a-SiO$_{2}$ with 4.1 surface OH sites per nm², band of the O-H stretch of weakly hydrogen-bonded OH bonded to Si (one mode per cell) at the reacting site after the step O-H* + SiHCl3 → O-SiHCl2* + HCl, 1.5 nm² supercell by r2SCAN+rVV10 (remark: one small patch, and a learned potential made the glass; the product may have lower forms) → mean length of the stretching bonds 0.966 Å, Cartesian force constant between the bond's two atoms (along the bond) 46.9 eV/Å², hydrogen-bond length from H to Cl 2.34 Å
otherwise hydrogen-saturated 2×1 silicon (001) surface, band of the symmetric Si-H stretch of SiH2 bonded to Cl and Sn (one mode per cell) at the reacting site after the step SiH2Cl2(g) → SiH2Cl* + Cl* (at the two atoms of one dimer (bare Si and bare Sn)), 2.4 nm² supercell by r2SCAN+rVV10 (remark: the product may have lower forms) → mean length of the stretching bonds 1.482 Å, Cartesian force constant between the bond's two atoms (along the bond) 17.0 eV/Å²